Formula	Space group	Case	Functional	Remark	Result
silicon (Si)	Fd$\bar{3}$m, cubic	Pb substituting for Si at an undissociated screw dislocation, Burgers vector 1/2⟨110⟩, line along ⟨110⟩, core structure: glide set, reconstructed with a double period, one defect per 15.4 Å of line	DFT (r2SCAN)	-	distance from Pb to its nearest atom (at the core, charge 0) 2.59 Å; Löwdin charge of Pb (at the core, charge 0) 0.08 e; distance of its best site from the core's centre (charge 0) 2.8 Å; excess Voronoi volume of its best site in the clean core (charge 0) 4.8 %
Ti	P63/mmc	Pb on Ti's site at the I2 stacking fault on (0001)	DFT (r2SCAN)	this method probably overstates the magnetism	distance from Pb to its nearest atom (on the site nearest the fault plane) 2.961 Å; distance from Pb to its nearest atom (far from the fault) 2.944 Å; relaxation volume (far from the fault) 5.9 Å³